DFT results

When the magnesium cadmium zinc oxide MgCd$_2$Zn$_3$O$_6$ in P3m1 is calculated with r2SCAN, the lowest zone-center optical phonon frequency (negative if imaginary) is 29.56 1/cm, the isotropic average of the lattice thermal conductivity tensor at 300 K is 10.92 W/m·K, the lattice thermal conductivity κ$_⊥$ (normal to c) at 300 K is 14.17 W/m·K and the mean phonon thermal conductivity κ$_{ph}$ at 300 K, excluding phonon-isotope scattering is 11.50 W/m·K.
When Mg2Ni3As in R-3m is calculated with HSE06, the lowest zone-center optical phonon frequency (negative if imaginary) is 99.39 1/cm.
We ran PBEsol on the strontium cadmium bismuth fluoride SrCdBiF in P4/nmm (+2% axial strain along [110] at fixed cross-section) and found that its lowest zone-center optical phonon frequency (negative if imaginary) is 33.27 1/cm.
We ran PBEsol on Y2CoNiB2N2 in P-4m2 and found that its lowest zone-center optical phonon frequency (negative if imaginary) is 152.2 1/cm, its 300 K lattice-scattering resistivity in the basal plane is 23.38 uOhm cm, its phonon-limited resistivity along the c axis at 300 K is 17.36 uOhm cm, its electron-phonon coupling strength λ is 0.433 and its electronic mean free path at T = 300 K is 8.009 nm.
When MgYZn$_4$ intermetallic in P6/mmm is calculated with MACE-MPA-0 (machine-learned potential), the lowest zone-center optical phonon frequency (negative if imaginary) is 68.39 1/cm.
When the indium gallium aluminum phosphide In$_2$GaAlP$_4$ in P3m1 is calculated with r2SCAN, the lowest zone-center optical phonon frequency (negative if imaginary) is 47.71 1/cm, the isotropic average of the lattice thermal conductivity tensor at 300 K is 31.81 W/m·K, the lattice thermal conductivity κ$_⊥$ (normal to c) at 300 K is 36.18 W/m·K, the c-axis lattice thermal conductivity at 300 K is 23.07 W/m·K and the mean phonon thermal conductivity κ$_{ph}$ at 300 K, excluding phonon-isotope scattering is 32.16 W/m·K.
When the titanium silver boride TiAgB in Cmcm (+2.4% (100) biaxial strain) is calculated with HSE06, the lowest zone-center optical phonon frequency (negative if imaginary) is 130.2 1/cm.
We ran PBEsol on SrAgIn in Imm2 and found that its lowest zone-center optical phonon frequency (negative if imaginary) is 63.80 1/cm.
We ran PET-OMAD-S (machine-learned potential) on Hf3Rh6Zn2Ga in Immm (at 5 GPa) and found that its lowest zone-center optical phonon frequency (negative if imaginary) is 83.68 1/cm.
We ran r2SCAN on Y4O in Pm-3m and found that its lowest zone-center optical phonon frequency (negative if imaginary) is 137.4 1/cm.
We ran HSE06 on ordered In0.25Ga0.25Al0.5N in C2/m (pressurized to 8 GPa) and found that its lowest zone-center optical phonon frequency (negative if imaginary) is 160.4 1/cm.
We ran SevenNet-0 (machine-learned potential) on Hf$_2$Nb$_2$CN$_3$ in P$\bar{3}$m1 and found that its lowest zone-center optical phonon frequency (negative if imaginary) is 79.21 1/cm.